First-principles data

## baddeleyite (zirconium(IV) oxide), (H_i + V_O) complex, charge -2, spin 1/2, on the O site with 4 Zr at a mean 2.21 Å, about C1 symmetry, nucleus: Zr with 1 H at 1.98 Å and 6 O at 2.12 to 2.31 Å, 3.28 Å from the atom with the most spin
DD-PBE0 on HSE06 geometries results
remark: hardly checked against measurements for such a metal; much of the isotropic part may be the PAW potential's error; the isotropic part is numerically unsure by about 3 MHz; the orbital term is left out, and may be large; the isotropic part lacks core polarization
a_iso(⁹¹Zr): 11.2 MHz